Calculated properties

| Formula | Space group | Functional | Remark | Formation energy [eV per atom] |
|---|---|---|---|---|
| Al1 Ga1 P2 | R3m | GGA-PBEsol | - | -0.49 |
| Au2 Ba1 Sn1 Te4 | I222 | WC | - | -0.50 |
| Ba2ZnO3 | Immm | DFT-LDA | doubtful: it includes the strain energy of another functional's geometry | -2.25 |
| Au2 In2 Pd1 Sb1 | R3m | PET-OMat-S (machine-learned potential) | - | -0.16 |
| Cu1 Hf1 Ni2 | P4/mmm | DFT-LDA | doubtful: it includes the strain energy of another functional's geometry | -0.32 |
| PtNi2Co3 | P4/mmm | GGA-PBEsol | - | 0.03 |
| Cu1 La1 Y1 | Cmcm | WC | - | -0.02 |
| C1 Hf2 Ir6 | Fm3̄m | GGA-PBEsol | - | -0.65 |
| Ir1 Mg1 Tl1 Zr1 | F4̄3m | r²SCAN | - | -0.34 |
| Al2 Cu1 Pt1 | Cm | optB86b-vdW | doubtful: it includes the strain energy of another functional's geometry | -0.58 |
| As2 Ba1 Be2 | I4/mmm | DFT-LDA | doubtful: it includes the strain energy of another functional's geometry | -0.65 |
| I4 In1 Y1 | C2/m | TPSS | doubtful: it includes the strain energy of another functional's geometry | -1.20 |
| Au1 La1 Y1 Zn1 | F4̄3m | r²SCAN | - | -0.59 |
| Ag1 Ba1 Mg1 | P4/nmm | r²SCAN+rVV10 | - | -0.18 |
| MgZrF₆ (magnesium hexafluorozirconate) | R3̄ | HSE | - | -3.88 |
| Al1 Mn1 Si1 | Pnma | GGA-PBEsol | - | -0.44 |